Calculated properties

## Sr2NiF6 [P-3]
r²SCAN+U+rVV10 results
remark: the magnetic order is undecided
net magnetic moment: 0.22 μB per atom